Simulation summary

Sr2CrSbO6 (C2/m) (spins parallel) was studied in AM05+U, where its magnetic moment per atom equals 0.30 Bohr magnetons per atom. Within GGA-PBEsol, orthorhombic BiCs4Li2P (Amm2) is found to have an atomic volume of 38.6 Å3/atom.